tetragonal BaYNi2Si2 in P4mm by HSE06 (remark: doubtful: it relaxed to a cell whose proportions differ from the given one's by over 8%) => cell volume per atom 22.0 Å³ per atom
rhombohedral ordered Zn0.5Mg0.5 in R-3m by vdW-DF-cx => N(E) within ~0.2 eV of EF 0.422 states/eV per atom
SrScAgSe3 in Cmcm by MACE-MPA-0+D3(BJ) (machine-learned potential) => formation enthalpy -1.46 eV per atom
La4Au2O in I4/mmm by HSE06 => minimum optical phonon frequency ω_min at the Γ point (imaginary modes negative) 37.69 cm⁻¹
Hf5Cd in P4/mmm by PET-OMat-S (machine-learned potential) => cell volume per atom 22.2 Å³ per atom
tetragonal TiMoCu2Ge4 in P4mm by PBEsol => minimum optical phonon frequency ω_min at the Γ point (imaginary modes negative) 102.9 cm⁻¹
tetragonal Au2AgSb2Sn in P-4m2 by PET-OMat-S (machine-learned potential) => formation enthalpy -0.04 eV per atom
tetragonal SrCu2O2 in I41/amd, -0.8% uniaxial strain along [110] by r2SCAN => ΔE vs. the undeformed cell 0.175 meV/atom, applied uniaxial stress (σ > 0 for tension) -0.483 GPa
CoRh4Ti5 in P4/mmm by r2SCAN+rVV10 => formation enthalpy -0.67 eV per atom
orthorhombic Ba2CuO3 in Immm by optB88-vdW => cell volume per atom 17.3 Å³ per atom
Ga5NAs4 in I-4m2 by r2SCAN => minimum optical phonon frequency ω_min at the Γ point (imaginary modes negative) 61.70 cm⁻¹
monoclinic Sn3S2I2 in C2/m by SCAN+rVV10 => calculated smallest direct gap 0.862 eV
SrGe2Se3 in P-3m1 by PBEsol => compression modulus 58 GPa
trigonal GeVAsO6 in P312 by PBEsol+DMFT => maximum PM-phase persistent d-shell moment 0.262 μ_B, max. instantaneous d moment 1.496 μ_B, mass enhancement m*/m 1.256
monoclinic Na2LaBiSe4 in P2/m by r2SCAN => formation enthalpy -1.44 eV per atom
tetragonal Si7C in P-4m2, -1.6% biaxial strain in the (110) plane by mBEEF => N(E) within ~0.2 eV of EF 0.022 states/eV per atom, ΔE vs. the undeformed cell 6.373 meV/atom, mean in-plane stress (negative in compression) -3.732 GPa